Computed values

| crystal | symmetry | method | result |
|---|---|---|---|
| orthorhombic CrB | - | r2SCAN | electrons per atom (filled shells, Cr 3d) 5.1; band centre from the Fermi level (filled shells, Cr 3d) -2.90 eV; electrons per atom (filled shells, B 2p) 2.5; band centre from the Fermi level (filled shells, B 2p) -5.37 eV |
| Ti4CrAu3 | P4/mmm | r2SCAN | electrons per atom (filled shells, Ti 3d) 2.9; band centre from the Fermi level (filled shells, Ti 3d) -1.72 eV; electrons per atom (filled shells, Cr 3d) 5.2; band centre from the Fermi level (filled shells, Cr 3d) -1.74 eV; electrons per atom (filled shells, Au 5d) 9.6; band centre from the Fermi level (filled shells, Au 5d) -5.27 eV |
| Ta2OTe4Br10 | No. 2 | r2SCAN+rVV10 | electrons per atom (filled shells, Te 5p) 3.6; band centre from the valence band top (filled shells, Te 5p) -2.32 eV; electrons per atom (filled shells, Br 4p) 5.3; band centre from the valence band top (filled shells, Br 4p) -1.83 eV |
| Hf3Pd2Zn4 | No. 12 | r2SCAN | electrons per atom (filled shells, Hf 5d) 3.4; band centre from the Fermi level (filled shells, Hf 5d) -2.31 eV; electrons per atom (filled shells, Pd 4d) 9.3; band centre from the Fermi level (filled shells, Pd 4d) -3.69 eV; electrons per atom (filled shells, Zn 3d) 9.9; band centre from the Fermi level (filled shells, Zn 3d) -7.52 eV |